Calculated properties

| Formula | Symmetry | Method | Minimum Pt–Se interatomic distance [angstrom] | Minimum Se–Br interatomic distance [angstrom] | Minimum Pt–Br interatomic distance [angstrom] |
|---|---|---|---|---|---|
| PtSeBr2 | P-1 | r2SCAN+rVV10 | 2.39 | 2.43 | 2.51 |